Simulation summary

formula; space group; system; method; DOS near E_F (about ±0.4 eV) [states/eV per atom]; total spin magnetic moment of the cell [μ_B]; largest atomic spin magnetic moment [μ_B]
Cu₅ZnO₈; F4̄3m; neutral Zn-on-Cu antisite (4-fold site), periodic cell with 28 atoms; DFT (LDA); 0.979; 0.000; 0.000